Calculated properties

Calculations on LiBaBi (No. 194) with DFT-PBEsol (remark: without LO-TO splitting) yield a top zone-centre optical mode of 320 1/cm.
With DFT-PBEsol, we obtain for AuCu3Sn2Bi2 (No. 156) (remark: without LO-TO splitting) a top zone-centre optical mode of 227 1/cm.
With PET-MAD-S 1.6 (machine-learned potential), we obtain for La3Au2Si4 (C2/m) (remark: without LO-TO splitting) a top zone-centre optical mode of 361 1/cm.
Calculations on MgCd4S5 (No. 160) with MACE-MPA-0 (machine-learned potential) (remark: without LO-TO splitting) yield a top zone-centre optical mode of 342 1/cm.
Calculations on BaPt3As (No. 63) with DFT-PBEsol (remark: without LO-TO splitting) yield a top zone-centre optical mode of 230 1/cm.
Calculations on Zr4PtGa (P4/mcc) with PET-OMat-S (machine-learned potential) (remark: without LO-TO splitting) yield a top zone-centre optical mode of 207 1/cm.
With SevenNet-0 (machine-learned potential), we obtain for CaMgSc2Zn4 (R-3m) (remark: without LO-TO splitting) a top zone-centre optical mode of 210 1/cm.
With PET-OMAD-S (machine-learned potential), we obtain for AgCd2GaS4 (No. 121) (remark: without LO-TO splitting) a top zone-centre optical mode of 332 1/cm.